First-principles data

Compound	Symmetry	Case	Method	Remark	Result
Co2Ag2In3Sb3	P3m1, trigonal	at 8 GPa	vdW-DF2	-	volume 22.4 Å³/atom
Sc5Pt4In	P4/mmm	-	r2SCAN	doubtful	density of states within about 0.2 eV of the Fermi level 0.515 states/eV per atom
SnIn2Au4Ca	R-3m, rhombohedral	-	HSE06	-	formation energy -0.31 eV/atom
V2WTaSe8	Imm2, orthorhombic	spins ferromagnetic	r²SCAN+D3(BJ)	-	density of states within about 0.4 eV of the Fermi level 0.336 states/eV per atom; spin polarisation near the Fermi level 0.83 %; largest spin moment on one atom 1.122 μB